[WC] kappa-Co3AlC (Pm-3m) (remark: doubtful): near-Fermi-level density of states (DOS, window half-width ≈ 0.2 eV) = 0.511 states/eV per atom
[DFT (LDA)] GeSi3C3Sn (P3m1), at p = 4.5 GPa: near-Fermi-level density of states (DOS, window half-width ≈ 0.2 eV) = 0.232 states/eV per atom
[DFT-PBEsol] Pt3Ge2 (Cmcm), uniaxial [010] strain of +1.2%: near-Fermi-level density of states (DOS, window half-width ≈ 0.2 eV) = 0.399 states/eV per atom, energy difference ΔE with respect to the unstrained lattice = 0.917 meV/atom, axial stress under uniaxial loading (tensile positive) = 1.659 GPa
[DFT-PBEsol] CoIrPt2CuAl5 (Pm), cell parameters taken from CoIrNi2CuAl5: near-Fermi-level density of states (DOS, window half-width ≈ 0.2 eV) = 0.303 states/eV per atom
[DFT-PBE] ScVIr6B (F-43m): near-Fermi-level density of states (DOS, window half-width ≈ 0.2 eV) = 0.549 states/eV per atom, spin polarization around the Fermi energy = 31.10 %, maximum site-projected spin moment = 0.594 Bohr magnetons
[AM05] CuInO2 (P3m1), +3% uniaxial strain along [0001]: near-Fermi-level density of states (DOS, window half-width ≈ 0.2 eV) = 0.436 states/eV per atom, average Fermi velocity = 1.900 10⁵ m/s, energy difference ΔE with respect to the unstrained lattice = 2.477 meV/atom, axial stress under uniaxial loading (tensile positive) = 2.205 GPa
[WC] BiTaSe4 (P-6m2): near-Fermi-level density of states (DOS, window half-width ≈ 0.2 eV) = 0.750 states/eV per atom
[DFT-PBE] trizinc diantimonide (Pn-3m), at p = 4 GPa: near-Fermi-level density of states (DOS, window half-width ≈ 0.2 eV) = 0.201 states/eV per atom